DFT results

MACE-MPA-0 (machine-learned potential) run on Mg3Zn4O7 [C2/m], neutral Mg-on-Zn antisite (site 1 of 2), 42-atom cell, from the pure elements finished: ΔEf = -2.85 eV
GW (G0W0 from HSE06) run on NbLaBa₂O₆ [C2/m, monoclinic], Ni incorporated on the Nb sublattice (NiNb), on 1 of 4 sublattice sites finished: calculated maximum gap around the Fermi energy = 2.138 eV, calculated gap between the highest occupied and lowest unoccupied levels = 1.153 eV
HSE06 hybrid DFT run on ScMnAsO [P4/nmm], neutral Sc interstitial, 32-atom cell, from the pure elements (remark: doubtful: it includes the strain energy of another functional's geometry) finished: ΔEf = 1.45 eV
r²SCAN+D3(BJ) run on NbTaV₂O₈ [Immm, orthorhombic] finished: largest local magnetic moment (spin contribution) = 1.596 μ_B
optPBE-vdW run on Sc4CuC2Sb [P-6m2], As substituting for Sb, 1 in 4 (remark: doubtful: it includes the strain energy of another functional's geometry) finished: substitution energy = -0.11 eV
GGA-PBEsol run on AuV₆ [R3̄, rhombohedral], (101̄0) surface plane, d_slab = 9.7 Å finished: E_surf = 2.57 J m⁻²
r2SCAN meta-GGA run on RbSbS₂ [P1̄, triclinic], N incorporated on the S sublattice (NS) (site 4 of 4), on 1 of 16 sublattice sites finished: total spin moment ms of the cell = 1 μ_B, largest local magnetic moment (spin contribution) = 0.358 μ_B
DFT-LDA run on Bi₃PS₃ [P2₁/m, monoclinic], (010) surface plane, d_slab = 8.1 Å finished: electron affinity = 4.40 eV
GGA-PBEsol run on GaFe₃ [Cmcm, orthorhombic] finished: lattice constant a = 5.123 Å, b-axis length = 8.871 Å, unit-cell parameter c = 4.140 Å, crystal density = 8.377 g cm⁻³, ⟨dNN⟩ = 2.485 Å, mean nearest-neighbour (NN) distance of gallium for a coordination number of 12 = 2.570 Å
MS0 run on L12 Pt₃V, As incorporated on the vanadium sublattice (As_V), 25% As doping finished: density of states N(E) averaged over approximately EF ± 0.4 eV = 0.931 states/eV per atom, spin polarisation near the Fermi level = 41.62 %, total spin moment ms of the cell = 4.593 μ_B, largest local magnetic moment (spin contribution) = 1.490 μ_B
vdW-DF-cx run on Ni₂PtTe₃Se₂S [P1, triclinic] (remark: doubtful: it includes the strain energy of another functional's geometry) finished: excess enthalpy over a mechanical mixture of R3 PtNi₂Te₃Se₃ and R3 PtNi₂Te₃S₃ = 2.381 meV per atom
TM run on ScTiN [Pnma], neutral Sc-on-Ti antisite, 24-atom cell, from the pure elements (remark: doubtful: it includes the strain energy of another functional's geometry) finished: ΔEf = 0.14 eV
DFT-LDA run on 12H-CdI2 [P-3m1], sheet, 3 layers (remark: doubtful) finished: electron affinity = 3.95 eV
r2SCAN meta-GGA run on Zn₂Cd₂STe₃ [Pm, monoclinic], Al incorporated on the Zn sublattice (AlZn) (next to 4 Te), on 1 of 8 sublattice sites finished: lattice constant a = 7.110 Å, b-axis length = 4.399 Å, unit-cell parameter c = 7.579 Å, ⟨d⟩ from the doped site to its 4 NNs = 2.665 Å, change in average atomic volume = 1.269 %
DFT-LDA run on Mg2Pd [I4/mcm], (101) surface, 10.5 Å film finished: density of states N(E) averaged over approximately EF ± 0.2 eV = 0.439 states/eV per atom
sX-LDA run on AlCaAsO [P6₃mc, hexagonal] finished: calculated VBM–CBM gap = 2.53 eV
r2SCAN meta-GGA run on CoFe₅Hf₆ [Immm, orthorhombic], (001) surface plane, d_slab = 19.8 Å (remark: doubtful) finished: work function Φ = 4.51 eV
rVV10 run on ikunolite (Bi4S3) [R-3m] finished: density of states N(E) averaged over approximately EF ± 0.4 eV = 0.218 states/eV per atom
r2SCAN meta-GGA run on In₃Zn₃Sc₂ [Pmmm, orthorhombic] finished: lattice constant a = 4.258 Å, b-axis length = 4.277 Å, unit-cell parameter c = 8.477 Å
SOGGA run on Ni₃RuY₄ [P4/mmm, tetragonal], (110) surface plane, d_slab = 11.8 Å (remark: doubtful: it includes the strain energy of another functional's geometry) finished: E_surf = 1.47 J m⁻²
r2SCAN meta-GGA run on Cu₈AuPd₅ [Amm2, orthorhombic] finished: density of states N(E) averaged over approximately EF ± 0.4 eV = 0.374 states/eV per atom
HSE06 hybrid DFT run on Co₂TeO₃Cl₂ [P2₁/m, monoclinic], sheet, 2 layers thick finished: calculated VBM–CBM gap = 3.24 eV
GGA-PBEsol run on Al₂AuZr, (001) film, film thickness ~13 Å, plane indexed on the ordered lattice finished: lattice constant a = 4.089 Å, b-axis length = 10.23 Å, ⟨dNN⟩ = 2.653 Å, geometric thickness (center to center of the outermost atoms) = 12.52 Å
AM05 run on InAl₃W₄O₁₆ [P1̄, triclinic] (remark: doubtful: it includes the strain energy of another functional's geometry) finished: excess enthalpy over a mechanical mixture of I41/a WAlO₄ and I41/a WInO₄ = 31.37 meV per atom